Calculated properties

Q: What does vdW-DF2 give for Te(SiMe3)2 adsorbed on bare Cu(111) (molecularly adsorbed at 0.67 per nm²)?
A: The shortest Te-Cu bond length between adsorbate and surface is 2.95 angstrom.